DFT results

formula & space group & theory & remark & electron effective mass [m_e] \\
\hline
monoclinic GeTiO$_{3}$ & P2$_{1}$/m & r²SCAN+rVV10 & doubtful & 1.79 \\
Bi2SnSe5 & P1 & rVV10 & - & 0.49 \\
rhombohedral Zn$_{2}$CdBe$_{2}$Se$_{5}$ & R3m & r²SCAN+SOC & - & 0.16 \\
PbCd3Zn2Se6 & Cm & HISS & - & 0.30 \\
GaVO4 & Cmcm & DFT-LDA & - & 2.86 \\
cubic Co$_{4}$NbTa$_{3}$Ge$_{4}$ & P-43m & DFT (PBEsol) & - & 1.52 \\
rhombohedral Zn$_{3}$Cd$_{2}$SeTe$_{4}$ & R3m & DFT (PBEsol) & - & 0.07 \\
monoclinic InKSiGeO$_{6}$ & C2 & AK13 & - & 0.51 \\